DFT results

rev-vdW-DF2 predicts that the RhV (101) surface (P4/mmm, tetragonal) (8.7 Å film) (remark: doubtful: it includes the strain energy of another functional's geometry) has a surface energy of 2.6 J/m².
PBEsol predicts that the Ga<sub>3</sub>MnLa<sub>3</sub>Ge<sub>2</sub> (10-10) surface (P-62m, hexagonal) (6.2 Å film) (remark: not the ground state) has a surface energy of 1.1 J/m².
PET-OMat-S (machine-learned potential) gives the (101) surface of V5Pt4Ni (P4/mmm) (5.3 Å film) a surface energy of 2.3 J/m².
SevenNet-l3i5 (machine-learned potential) predicts that the SnAuLa (11-20) surface (P6<sub>3</sub>mc, hexagonal) (7.1 Å film) has a surface energy of 0.7 J/m².
vdW-DF2 gives the BiCuSrS<sub>3</sub> (010) surface (P2<sub>1</sub>/m, monoclinic) (7.9 Å film) (remark: doubtful: it includes the strain energy of another functional's geometry) a surface energy of 0.6 J/m².
HSE06 gives the TlSrO<sub>2</sub>Br (010) surface (P2<sub>1</sub>/m, monoclinic) (8.7 Å film) a surface energy of 0.3 J/m².
PBEsol gives the CrCu<sub>2</sub>Na<sub>2</sub>Te<sub>4</sub> (010) surface (C2/m, monoclinic) (4.0 Å film) a surface energy of 0.3 J/m².
PBEsol gives the BiZrY (100) surface (I4/mmm, tetragonal) (4.3 Å film) a surface energy of 1.4 J/m².
PBEsol gives the (001) surface of tetragonal CsO2 (I4/mmm) (14.3 Å film) a surface energy of 0.1 J/m².
MACE-MPA-0 (machine-learned potential) predicts that the HgMgS<sub>2</sub> (010) surface (Cm, monoclinic) (6.2 Å film) has a surface energy of 0.4 J/m².
MACE-MPA-0 (machine-learned potential) gives the InZnNiPd (110) surface (F-43m, cubic) (6.5 Å film) a surface energy of 0.9 J/m².
PBEsol gives the Zn<sub>5</sub>S<sub>4</sub>Te (100) surface (I-4, tetragonal) (4.3 Å film) a surface energy of 0.7 J/m².
LDA gives the Al<sub>3</sub>Zr<sub>2</sub> (100) surface (Fdd2, orthorhombic) (7.2 Å film) (remark: doubtful: it includes the strain energy of another functional's geometry) a surface energy of 2.0 J/m².
PBEsol+SOC predicts that the Al<sub>3</sub>FeMn<sub>2</sub> (101) surface (P4/mmm, tetragonal) (5.4 Å film) has a surface energy of 2.3 J/m².
r2SCAN predicts that the CuNiTe (001) surface (P4/nmm, tetragonal) (11.5 Å film) has a surface energy of 0.5 J/m².
PET-MAD-S 1.6 (machine-learned potential) gives the YFrO<sub>2</sub> (11-20) surface (P6<sub>3</sub>/mmc, hexagonal) (5.3 Å film) a surface energy of 0.7 J/m².
SCAN+rVV10 predicts that the LaMg<sub>8</sub>Sb<sub>6</sub> (10-11) surface (R-3, rhombohedral) (13.3 Å film) (remark: doubtful: it includes the strain energy of another functional's geometry) has a surface energy of 0.7 J/m².
SCAN gives the Ag<sub>2</sub>SiTe<sub>3</sub> (010) surface (Imm2, orthorhombic) (12.9 Å film) (remark: doubtful: it includes the strain energy of another functional's geometry) a surface energy of 0.2 J/m².
EAM (force field) gives the CoMo<sub>5</sub>Ta<sub>6</sub> (001) surface (Immm, orthorhombic) (6.7 Å film) a surface energy of 2.2 J/m².
vdW-DF-C09 gives the (010) surface of HgZnS2 (Pmc21) (6.9 Å film) a surface energy of 0.5 J/m².
r2SCAN gives the Cu<sub>2</sub>BaSe<sub>2</sub> (11-20) surface (P-3m1, trigonal) (8.3 Å film) a surface energy of 0.3 J/m².
PET-MAD-S 1.6 (machine-learned potential) predicts that the GaAu (110) surface (Pnma, orthorhombic) (6.2 Å film) has a surface energy of 0.8 J/m².
HISS+SOC predicts that the InSbSnS (11-20) surface (R3m, rhombohedral) (4.8 Å film) (remark: doubtful: it includes the strain energy of another functional's geometry) has a surface energy of 0.3 J/m².
r2SCAN predicts that the VTaO<sub>5</sub> (100) surface (P4/n, tetragonal) (13.6 Å film) (remark: doubtful: it includes the strain energy of another functional's geometry) has a surface energy of 0.8 J/m².
r2SCAN+rVV10 predicts that the La<sub>5</sub>PSe<sub>4</sub> (001) surface (I4/mmm, tetragonal) (15.0 Å film) has a surface energy of 0.8 J/m².
HSE06 gives the AlCrTaC (10-10) surface (P6<sub>3</sub>mc, hexagonal) (5.1 Å film) (remark: doubtful: it includes the strain energy of another functional's geometry) a surface energy of 1.9 J/m².
r2SCAN gives a (010) slab of gallium (Ga) (Cmcm, orthorhombic) (8.0 Å film) a surface energy of 0.7 J/m². When Ga (Cmce) is measured, the mean surface energy is 0.77 J/m² (293 K).
MEAM (force field) predicts that the Ni<sub>3</sub>V<sub>2</sub> (100) surface (Cmcm, orthorhombic) (12.6 Å film) has a surface energy of 2.4 J/m².
PBEsol gives the titania-II (110) surface (Pbcn, orthorhombic) (3.5 Å film) a surface energy of 0.7 J/m². Experiment gives TiO2 (rutile, P42/mnm) a mean surface energy of 2.2 J/m² (anhydrous surface).
PBEsol predicts that the (100) surface of SrMg2Rh2 (P4/mbm) (7.8 Å film) has a surface energy of 1.4 J/m².
HSE06 gives the (100) surface of Ta3Mo (Pmma) (11.5 Å film) (remark: doubtful: it includes the strain energy of another functional's geometry) a surface energy of 2.8 J/m².
HISS predicts that the Cu<sub>4</sub>MnSc<sub>5</sub> (110) surface (P4/mmm, tetragonal) (4.5 Å film) (remark: doubtful: it includes the strain energy of another functional's geometry) has a surface energy of 1.3 J/m².